{"compound": "hafnium zirconium indium nitride (HfZr5In3N3)", "space_group": "Cm, no. 8", "method": "DFT (PBEsol)", "bulk modulus B [GPa]": 144}
{"compound": "calcium indium copper phosphide (Ca2InCuP2)", "space_group": "P-6m2, no. 187", "method": "r2SCAN+SOC", "DOS near EF (about ±0.2 eV) [states/eV per atom]": 0.391}
{"compound": "intermetallic CoNiCu10", "space_group": "C2/m, no. 12", "method": "mBEEF", "atomic volume [Å^3/atom]": 11}
{"compound": "Al2CO (aluminium monoxycarbide)", "space_group": "I-42d, no. 122", "system": "+2% uniaxial strain along [100]", "method": "DFT (PBEsol)", "remark": "without LO-TO splitting", "top zone-centre optical mode [cm⁻¹]": 799}
{"compound": "Cs2TeCl4Br2", "space_group": "I4/mmm, no. 139", "method": "PET-OMat-S+D3(BJ) (machine-learned potential)", "lowest zone-centre optic mode frequency (negative when imaginary) [cm⁻¹]": 33.46}
{"compound": "CdZnGe2Bi4", "space_group": "I-4, no. 82", "method": "DFT-LDA", "remark": "without LO-TO splitting", "top zone-centre optical mode [cm⁻¹]": 191}
{"compound": "CuSb2", "space_group": "Pnnm", "method": "HSE06 hybrid DFT", "atomic volume [Å^3/atom]": 23}
{"compound": "scandium arsenide (Sc2As)", "space_group": "P-62m, no. 189", "method": "HSE06 hybrid DFT", "remark": "doubtful: the average over energy may be far from the value at the Fermi level itself, and can even change the other way", "DOS near EF (about ±0.2 eV) [states/eV per atom]": 0.781}
{"compound": "Fr3CsBr4Cl4", "space_group": "Amm2", "method": "DFT (PBEsol)", "atomic volume [Å^3/atom]": 41}
{"compound": "lithium thallium sulfide (LiTlS2)", "space_group": "P-4m2, no. 115", "method": "r2SCAN meta-GGA", "theoretical min. direct gap [eV]": 1.225}
{"compound": "potassium mercury telluride (K2HgTe2)", "space_group": "I4/mmm, no. 139", "method": "MACE-MPA-0 (machine-learned potential)", "remark": "doubtful: it relaxed to a cell whose proportions differ from the given one's by over 8%", "formation energy per atom [eV per atom]": -0.8}
{"compound": "LaLu3Se4F4", "space_group": "Imm2, no. 44", "method": "PET-MAD-S 1.6 (machine-learned potential)", "ω_max(Γ) of the simulation cell [cm⁻¹]": 472.5}
{"compound": "MgZn3Se3Te", "space_group": "Amm2", "method": "DFT (PBEsol)", "remark": "without LO-TO splitting", "top zone-centre optical mode [cm⁻¹]": 284}
{"compound": "barium cadmium sulfide (BaCd3S4)", "space_group": "P4/mmm, no. 123", "system": "at 2 GPa", "method": "HSE06 hybrid DFT", "theoretical bandgap energy [eV]": 0.9}
{"compound": "intermetallic Mg3ZnGa2Al3", "space_group": "P-62m, no. 189", "method": "SevenNet-0 (machine-learned potential)", "bulk modulus B [GPa]": 60}
{"compound": "Pt2AgAu5", "space_group": "I4/mmm", "system": "-3% uniaxial strain along [110], other dimensions held", "method": "DFT (PBEsol)", "DOS near EF (about ±0.2 eV) [states/eV per atom]": 0.428, "E_strain [meV atom⁻¹]": 10.29, "uniaxial stress (+ tensile, − compressive) [GPa]": -7.014}
{"compound": "intermetallic V2Pd", "space_group": "Fd-3m, no. 227", "method": "HSE12+SOC", "remark": "doubtful: it includes the strain energy of another functional's geometry", "relative energy vs. the P4/nmm polymorph [meV atom⁻¹]": 109.2}
{"compound": "ScInAlN3", "space_group": "P3m1", "method": "PET-MAD-S 1.6 (machine-learned potential)", "atomic volume [Å^3/atom]": 11}
{"compound": "calcium copper oxide (CaCu2O4)", "space_group": "Pmna, no. 53", "method": "DFT (PBEsol)", "remark": "doubtful", "electron effective mass m* [m_0]": 1.30}
{"compound": "potassium sodium thallium chloride (KNa2TlCl4)", "space_group": "P2/m, no. 10", "method": "HSE03", "electron effective mass m* [m_0]": 0.79}
{"compound": "Ni2B (dinickel boride)", "space_group": "I4/mcm, no. 140", "system": "at 8 GPa", "method": "LAK", "DOS near EF (about ±0.2 eV) [states/eV per atom]": 0.570}
{"compound": "YLaSi2", "space_group": "Amm2", "system": "on the lattice of CaLaSi2", "method": "BLYP", "DOS near EF (about ±0.2 eV) [states/eV per atom]": 0.778, "mean Fermi velocity ⟨vF⟩ [10⁵ m/s]": 2.895}
{"compound": "RbCs2Bi", "space_group": "Fm-3m", "method": "DFT (PBEsol)", "lowest zone-centre optic mode frequency (negative when imaginary) [cm⁻¹]": 31.43}
{"compound": "rubidium sodium copper oxide (RbNa2CuO2)", "space_group": "Pnnm, no. 58", "method": "DFT (PBEsol)", "bulk modulus B [GPa]": 35}